La$_{5}$GeS$_{4}$ (I4/m); r2SCAN+rVV10; G: 44 GPa; Young's modulus (Y): 111 GPa
(101)-oriented AgAlSnS$_{4}$ surface (I$\bar{4}$); r2SCAN; E$_{surf}$: 0.5 J m-2
Y$_{5}$PdSe$_{4}$ (C2/m), neutral selenium vacancy (V$_{Se}$), Se-rich regime; r2SCAN; E$_{form}$: 4.6 eV
Li$_{4}$Hf$_{3}$S$_{8}$ (R$\bar{3}$m); r2SCAN+rVV10; crystal density: 4.60 g/cc; energy relative to competing phases: 42 meV atom⁻¹; cohesive energy E$_{c}$: 5.14 eV per atom
orthorhombic PbO; HSE06; calculated band gap E$_{g}$: 2.9 eV [observed: band gap = 2.7 eV (orthorhombic, indirect)]
FeIn$_{7}$V$_{8}$O$_{28}$ (P1); r2SCAN+U; ΔE$_{f}$: -2.2 eV per atom
(133)-oriented La$_{2}$Pd$_{4}$Zn$_{5}$ surface (Fmmm); RPBE; vacuum work function: 3.4 eV
(103)-oriented PrMn$_{2}$Ge$_{2}$ surface (I4/mmm); r2SCAN; E$_{surf}$: 1.0 J m-2
NdCd (Pm-3m); r2SCAN; bulk elastic modulus: 52 GPa
La$_{2}$NiSi (Amm2); r2SCAN; bulk elastic modulus: 62 GPa
Hg$_{2}$MoO$_{3}$(SeO$_{3}$) (Pbcm); r2SCAN; net magnetization: 0.0 μB per atom
Cs$_{2}$NiSb$_{2}$ (Cmcm); r2SCAN; ΔE$_{f}$: -0.5 eV per atom
kesterite Ag$_{2}$ZnSnTe$_{4}$; HSE06+D3; net magnetization: 0.0 μB per atom
(100)-oriented paraelectric SbSI surface; r2SCAN+rVV10; E$_{surf}$: 0.2 J m-2
(001)-oriented CaNi$_{2}$Al surface (Pmma), spin polarisation off; r2SCAN; E$_{surf}$: 0.7 J m-2
LaAg$_{2}$Bi$_{2}$ (Cmcm); HSE06 with spin-orbit coupling; spin–orbit lowering of the HSE06 gap E$_{g}$: 0.00 eV